DFT results

| formula | symmetry | theory | DOS at the Fermi level [per eV per atom] |
|---|---|---|---|
| LaCrMnC₂ | I-4m2 | r2SCAN meta-GGA | 0.36 |
| Zr₃TaFe₈ | R3m | r2SCAN meta-GGA | 0.62 |
| Y₂Ru₃Ge₅ | Ibam | r2SCAN meta-GGA | 0.15 |
| FeCoAl₁₂ | Amm2 | r2SCAN meta-GGA | 0.33 |